hybrid DFT (HSE06) gives V$_2$RbCsN$_4$ in F$\bar{4}$3m, #216 (remark: doubtful: the cell and its end members may not have kept one structure) a mixing energy relative to RbVN$_2$ and CsVN$_2$ in the Fd$\bar{3}$m structure of -1.983 meV/atom.